Calculated properties

Ru (P63/mmc), Al-P pair (Al on Ru's site and P on Ru's site), 96-site supercell | r²SCAN (remark: not checked against measurements; the interaction reaches far, so further shells and periodic images may matter; only an order of magnitude, with no vibrational entropy) | log₁₀ Keq for the pairing reaction X + Y ⇌ XY at 100 °C (dilute limit, concentrations normalized per host atom) 2.8 | log₁₀ Keq for the pairing reaction X + Y ⇌ XY at 400 °C (dilute limit, concentrations normalized per host atom) 2.1
Cu (Fm-3m), Mn-P pair (Mn on Cu's site and P on Cu's site), 108-site supercell | PBEsol on rescaled r2SCAN geometries (remark: not checked against measurements; only an order of magnitude, with no vibrational entropy) | log₁₀ Keq for the pairing reaction X + Y ⇌ XY at 100 °C (dilute limit, concentrations normalized per host atom) 2.7 | log₁₀ Keq for the pairing reaction X + Y ⇌ XY at 400 °C (dilute limit, concentrations normalized per host atom) 2.1
Mo (Im3̄m), complex of an interstitial N atom and a substitutional P_Mo defect, periodic simulation cell of 108 sites | RPBE on rescaled r2SCAN geometries (remark: not checked against measurements; the interaction reaches far, so further shells and periodic images may matter; only an order of magnitude, with no vibrational entropy) | log₁₀ Keq for the pairing reaction X + Y ⇌ XY at 100 °C (dilute limit, concentrations normalized per host atom) 8.5 | log₁₀ Keq for the pairing reaction X + Y ⇌ XY at 400 °C (dilute limit, concentrations normalized per host atom) 4.9